Computed values

formula & symmetry & functional & ΔEf [eV/atom] \\
\hline
PtNiGeSi & Pmn2₁, no. 31 & SevenNet-l3i5 (machine-learned potential) & -0.5 \\
BaMg₂PAs & P4mm, no. 99 & PBEsol & -0.9 \\